Computed values

Q: What does r2SCAN+D3(BJ)+SOC give for a substitutional Sr impurity at the Ba site in BaPd5 [P6/mmm] (substitution level 1/6)?
A: The electronic density of states near the Fermi level (within about 0.4 eV) is 0.834 states/eV per atom.

Q: What does r²SCAN give for a neutral Al vacancy defect (next to 8 Ag and 4 Al) in Ag4CuAl3 [P2/m] (supercell size: 32 atoms)?
A: The electronic density of states near the Fermi level (within about 0.4 eV) is 0.264 states/eV per atom.

Q: What does r²SCAN give for a substitutional Zn impurity at the Si site in Mn2Ni3Si [P63/mmc] (substitution level 1/6)?
A: The electronic density of states near the Fermi level (within about 0.4 eV) is 0.481 states/eV per atom, the spin polarisation in the vicinity of the Fermi level is -14.47 %, the total magnetization of the cell is 53.03 μ_B and the maximum site-projected spin moment is 3.979 μ_B.

Task: estimate the v2-sregTM result for a substitutional Ir impurity at the Co site (site 1 of 5) in Co5NiCu4 [P3m1] (20% Ir doping).
Answer: electronic density of states near the Fermi level (within about 0.4 eV) 0.791 states/eV per atom, spin polarisation in the vicinity of the Fermi level -45.79 %, total magnetization of the cell 7.433 μ_B and maximum site-projected spin moment 1.815 μ_B

Task: estimate the r²SCAN result for a neutral Mo vacancy defect (site 2 of 2) in HfMo2N3 [P6322] (supercell size: 36 atoms).
Answer: electronic density of states near the Fermi level (within about 0.4 eV) 0.373 states/eV per atom

Q: What does OFR2 give for a neutral native Pd interstitial in kotulskite (PdTe) (supercell size: 32 atoms)?
A: The electronic density of states near the Fermi level (within about 0.4 eV) is 0.546 states/eV per atom.

Task: estimate the r²SCAN result for a substitutional Nb impurity at the Ta site (15-fold site) in Ta4Cr3 [Cmmm] (substitution level 1/16).
Answer: electronic density of states near the Fermi level (within about 0.4 eV) 0.766 states/eV per atom

Task: estimate the rev-vdW-DF2 result for Ta4NbW11 [P-4m2].
Answer: electronic density of states near the Fermi level (within about 0.4 eV) 0.481 states/eV per atom

Q: What does r²SCAN give for PtPd3Ga4 [R3]?
A: The electronic density of states near the Fermi level (within about 0.4 eV) is 0.249 states/eV per atom.

Task: estimate the vdW-DF-C09 result for YCu4Al2 [I4/mmm].
Answer: electronic density of states near the Fermi level (within about 0.4 eV) 0.364 states/eV per atom

Task: estimate the PBEsol result for Pt2CuAl [Pmmm].
Answer: electronic density of states near the Fermi level (within about 0.4 eV) 0.248 states/eV per atom, G_H 82.14 GPa, E_VRH 219.2 GPa, ν_H 0.334, longitudinal wave velocity of the polycrystalline aggregate 4.744 km s⁻¹ and shear sound speed (polycrystalline) 2.367 km s⁻¹

Task: estimate the HSE12 result for a substitutional Hg impurity at the Zn site (next to 4 Ta and 8 Zn) in TaCuZn2 [P4mm] (substitution level 1/16).
Answer: electronic density of states near the Fermi level (within about 0.4 eV) 0.298 states/eV per atom